crystal, symmetry, method, formation enthalpy [eV atom⁻¹]
Rh₂Sc₅, "C2/c, #15", r²SCAN, -0.62